{"formula": "MgPbTeSe", "sg": "P-1", "xc": "r2SCANh", "calculated band gap E_g [eV]": 1.35}
{"formula": "barium tin sulfide (Ba5SnS6)", "sg": "C2/m, #12", "xc": "DFT (LDA)", "calculated band gap E_g [eV]": 1.98}
{"formula": "Ca7Pd2Au2 intermetallic", "sg": "Imm2, #44", "xc": "GAM", "calculated band gap E_g [eV]": 0.00}
{"formula": "magnesium cadmium zinc oxide (MgCdZn8O10)", "sg": "Cmmm, #65", "xc": "DFT-HSE06", "calculated band gap E_g [eV]": 1.51}
{"formula": "La2Ni3Pd3Au intermetallic", "sg": "Cm, #8", "xc": "DFT-r2SCAN", "calculated band gap E_g [eV]": 0.00}
{"formula": "NiAgSe3", "case": "(010) film, about 12 Å thick (on the ordered crystal's own axes), with S for the outermost Se", "xc": "DFT-HSE06", "calculated band gap E_g [eV]": 0.00}
{"formula": "potassium silver fluoride (KAgF3)", "sg": "Pnma, #62", "case": "(100) slab, 12.3 Å thick layer", "xc": "HISS", "calculated band gap E_g [eV]": 0.00}
{"formula": "manganese gallium silicide (Mn2Ga2Si)", "sg": "P-3m1, #164", "xc": "rMS-RPBEl", "calculated band gap E_g [eV]": 0.00}